- BePuF5 (space group C2/c, No. 15): r²SCAN net moment 0.71 μB per atom
- K3LaNp2Te6 (space group C2/m, No. 12): r2SCAN+rVV10 net moment 0.67 μB per atom